DFT results

GGA-PBEsol run on InGaS2 [C2] finished: bulk modulus B0 = 9 GPa
GGA-PBEsol run on TiAuB [Cmcm] finished: bulk modulus B0 = 208 GPa
MACE-MPA-0 (machine-learned potential) run on Sc2AuGa3 [P3m1] finished: bulk modulus B0 = 81 GPa
PET-OMat-S (machine-learned potential) run on Nb10SnPb [C2/m] finished: bulk modulus B0 = 156 GPa
GGA-PBEsol run on La2LuAlS6 [R3] finished: bulk modulus B0 = 57 GPa
GGA-PBEsol run on LaCoPoO6 [P312] finished: bulk modulus B0 = 140 GPa
BEEF-vdW run on ScAuTe2 [R-3m] finished: bulk modulus B0 = 37 GPa
HSE06 run on Co2FePb [Fm-3m] finished: bulk modulus B0 = 93 GPa
EAM (force field) run on CoPt2Ni [P2/m] finished: bulk modulus B0 = 222 GPa
GGA-PBEsol run on Rb2LiIrI6 [P-3m1] finished: bulk modulus B0 = 9 GPa
PET-OMAD-S (machine-learned potential) run on Zr2InZn6 [P6/mmm] finished: bulk modulus B0 = 87 GPa
PET-OMAD-S (machine-learned potential) run on In2PBi [I-42d] finished: bulk modulus B0 = 46 GPa